B2 FeTi, (110)-oriented surface, 12.4 Å thick film | MACE-MPA-0 (machine-learned potential) | surface energy per unit area 2.4 J/m^2
B1 vanadium carbide, (001)-oriented surface, 16.5 Å thick film | WC (remark: doubtful: it includes the strain energy of another functional's geometry) | surface energy per unit area 1.5 J/m^2; vs measured: VC (Fm-3m): mean surface energy 1.35 J/m²
wurtzite InP (P63mc), (10-10) surface, 3.6 Å film | PBE (remark: doubtful: it includes the strain energy of another functional's geometry) | surface energy per unit area 0.4 J/m^2; vs measured: InP (F-43m): surface energy 0.86 J/m² (single crystal, (110) face, indentation bend fracture)
K2SnTe3 (Cmce), (001) surface, 13.3 Å film | PBE | surface energy per unit area 0.1 J/m^2
AlGaMn2 (Pmmm, No. 47), (110)-oriented surface, 6.5 Å thick film | PET-OMat-S (machine-learned potential) | surface energy per unit area 1.4 J/m^2
Sc2CN (P4/mmm, No. 123), (110)-oriented surface, 6.9 Å thick film | r2SCAN | surface energy per unit area 1.4 J/m^2
ZrTi4N5 (Immm), (001) surface, 15.2 Å film | SevenNet-l3i5 (machine-learned potential) | surface energy per unit area 2.5 J/m^2
WC-type niobium nitride, (11-20)-oriented surface, 10.3 Å thick film | PBE | surface energy per unit area 2.9 J/m^2
Nb5Te4 (I4/m, No. 87), (001)-oriented surface, 7.3 Å thick film | PBEsol | surface energy per unit area 1.2 J/m^2
SnGe2Se2Te (P3m1, No. 156), (11-20)-oriented surface, 4.1 Å thick film | PBE | surface energy per unit area 0.2 J/m^2
VWSi4 (C2/m), (100) surface, 15.7 Å film | PBE | surface energy per unit area 2.3 J/m^2
NiAl3 (R-3m), (11-20) surface, 7.2 Å film | SevenNet-l3i5 (machine-learned potential) | surface energy per unit area 1.2 J/m^2
hafnium silicate (F-43m, No. 216), (110)-oriented surface, 11.7 Å thick film | PBEsol (remark: doubtful: it includes the strain energy of another functional's geometry) | surface energy per unit area 1.6 J/m^2
cementite (iron carbide), (100)-oriented surface, 10.0 Å thick film | SevenNet-0 (machine-learned potential) | surface energy per unit area 2.9 J/m^2
orthorhombic tridymite (silica) (C2221, No. 20), (110)-oriented surface, 4.4 Å thick film | PBE+D3(BJ) (remark: doubtful: it includes the strain energy of another functional's geometry) | surface energy per unit area 0.6 J/m^2; vs measured: SiO2 (amorphous): mean surface energy 0.259 J/m² (296 K, heat of solution)
AlZnPd (F-43m, No. 216), (110)-oriented surface, 8.3 Å thick film | PBEsol | surface energy per unit area 1.2 J/m^2
ZrHfC2 (P4/mmm, No. 123), (110)-oriented surface, 9.4 Å thick film | PET-OMAD-S (machine-learned potential) | surface energy per unit area 1.9 J/m^2
Al5PAs4 (I-4, No. 82), (100)-oriented surface, 4.5 Å thick film | LDA (remark: doubtful: it includes the strain energy of another functional's geometry) | surface energy per unit area 1.1 J/m^2
Sn8ZnNi (C222, No. 21), (100)-oriented surface, 12.9 Å thick film | PBEsol (remark: doubtful: it includes the strain energy of another functional's geometry) | surface energy per unit area 0.8 J/m^2
NaSb (P21/c, No. 14), (001)-oriented surface, 16.4 Å thick film | LDA (remark: doubtful: it includes the strain energy of another functional's geometry) | surface energy per unit area 0.3 J/m^2
LiBeAs (P4/nmm), (100) surface, 9.4 Å film | PBE | surface energy per unit area 0.6 J/m^2
bcc chromium, (110)-oriented surface, 4.0 Å thick film | PBE (remark: doubtful) | surface energy per unit area 3.1 J/m^2; vs measured: Cr (bcc, Im-3m): mean surface energy 2.2 J/m²
Pb4SSeTe2 (C2/m, No. 12), (010)-oriented surface, 6.6 Å thick film | PET-OMAD-S (machine-learned potential) | surface energy per unit area 0.6 J/m^2
ZrSc2CaO6 (P21/c, No. 14), (010)-oriented surface, 10.3 Å thick film | rigid-ion Morse (force field) | surface energy per unit area 1.2 J/m^2
monoclinic aluminum niobate, (100)-oriented surface, 5.8 Å thick film | PBE (remark: doubtful: it includes the strain energy of another functional's geometry) | surface energy per unit area 0.6 J/m^2
CdO (Fm-3m), (001) surface, 18.8 Å film | optB86b-vdW (remark: doubtful: it includes the strain energy of another functional's geometry) | surface energy per unit area 0.8 J/m^2; vs measured: CdO (Fm-3m): mean surface energy 0.5 J/m² (rough surface enthalpy from heat of dissolution of powder, heat of solution calorimetry)
HfZrO4 (Pmmn), (010) surface, 7.2 Å film | PBE | surface energy per unit area 0.9 J/m^2
Pb3SSe2 (Immm, No. 71), (001)-oriented surface, 12.8 Å thick film | PBEsol | surface energy per unit area 0.4 J/m^2
Ni2Pt (P-3m1, No. 164), (10-11)-oriented surface, 10.7 Å thick film | EAM (force field) | surface energy per unit area 2.4 J/m^2
RbO (Immm, No. 71), (010)-oriented surface, 11.9 Å thick film | LAK (remark: doubtful: it includes the strain energy of another functional's geometry) | surface energy per unit area 0.4 J/m^2
BaSeS (Cc, No. 9), (010)-oriented surface, 4.8 Å thick film | PET-OMat-S (machine-learned potential) | surface energy per unit area 0.3 J/m^2
hafnium titanate (P-421m, No. 113), (100)-oriented surface, 7.1 Å thick film | PBEsol (remark: doubtful: it includes the strain energy of another functional's geometry) | surface energy per unit area 1.2 J/m^2